Simulation summary

[HSE06@PBE] Li2Ge2O5 [Ccc2], on the lattice of Li2Si2O5: calculated minimum vertical band gap = 5.624 eV
[HSE06@PBE] Pb8SSe7 [Amm2]: calculated minimum vertical band gap = 0.687 eV